DFT results

At the r2SCAN+D3(BJ) level, ordered Zr$_{0.5}$Ti$_{0.5}$Se$_{2}$ [P2/m, no. 10] shows an average distance between Se and its 3 nearest neighbours of 2.622 Å.

At the HSE06+D3 level, InSeH [Pm] shows an average distance between Se and its 3 nearest neighbours of 2.639 Å.

At the r2SCAN+rVV10 level, MnPtSe$_{2}$S$_{2}$ [Cm, no. 8] (superlattice with a 1 + 1 repeat) shows an average distance between Se and its 3 nearest neighbours of 2.490 Å and an average distance between S and its 3 nearest neighbours of 2.393 Å.

At the PBEsol level, Ta$_{2}$Te$_{2}$Se$_{3}$S$_{3}$ [Pm, no. 6] (superlattice with a 1 + 1 repeat) shows an average distance between Se and its 3 nearest neighbours of 2.648 Å and an average distance between S and its 3 nearest neighbours of 2.585 Å.